Computed values

compound & symmetry & case & theory & remark & specific surface energy [J m⁻²] \\
\hline
AlB2-type YB2 & P6/mmm & (11-20) surface, 9.8 Å film & PBEsol & - & 2.3 \\
MgAg2Al & Fm-3m & (110) surface, 4.6 Å film & PBE & - & 0.7 \\
Al5PAs3Sb(0 1 0) surface & Imm2, #44 & thickness t = 8.2 Å & r2SCAN & doubtful: it includes the strain energy of another functional's geometry & 0.8 \\
MgHg2(1 0 0) surface & I4/mmm, #139 & thickness t = 5.9 Å & PBEsol & doubtful: it includes the strain energy of another functional's geometry & 0.7 \\
GaAl2P3(11-20) surface & P3m1, #156 & thickness t = 7.7 Å & PET-OMAD-S (machine-learned potential) & - & 1.0 \\
MoFe2B4(0 0 1) surface & Immm, #71 & thickness t = 12.6 Å & PET-OMat-S (machine-learned potential) & - & 2.4 \\
Si2CGe & P3m1 & (11-20) surface, 5.1 Å film & PBE & doubtful: it includes the strain energy of another functional's geometry & 0.5 \\
ZrTi2N3 & P-3m1 & (10-10) surface, 10.6 Å film & BLYP & doubtful: it includes the strain energy of another functional's geometry & 2.2 \\